Simulation summary

| compound | symmetry | theory | result |
|---|---|---|---|
| Nb<sub>4</sub>Ru<sub>5</sub>Ir<sub>4</sub> | I4/m | r²SCAN | resistivity × MFP, worst axis 22.1 ×10⁻¹⁶ Ω m² |
| BaAgAmS<sub>3</sub> | C2/m | r²SCAN+rVV10 | resistivity × MFP, worst axis 578 ×10⁻¹⁶ Ω m²; spin polarisation of the current 100 % |
| Sr2In3Bi2 | C2/m | r²SCAN+rVV10 | resistivity × MFP, worst axis 53.4 ×10⁻¹⁶ Ω m² |
| Cs2PaPuS4 | P2/m | r²SCAN+rVV10 | resistivity × MFP, worst axis 226 ×10⁻¹⁶ Ω m²; spin polarisation of the current 97 % |
| In<sub>7</sub>Sn<sub>5</sub>Bi | Cm | r²SCAN | resistivity × MFP, worst axis 26.0 ×10⁻¹⁶ Ω m² |
| BaMg<sub>2</sub>RhGa | P4/mmm | r²SCAN | resistivity × MFP, worst axis 37.5 ×10⁻¹⁶ Ω m²; spin polarisation of the current 21 % |
| Ti6Ni2N | C2/m | r²SCAN | resistivity × MFP, worst axis 21.5 ×10⁻¹⁶ Ω m² |
| Sc2Ru2Si2C | C2/m | r²SCAN | resistivity × MFP, worst axis 23.6 ×10⁻¹⁶ Ω m² |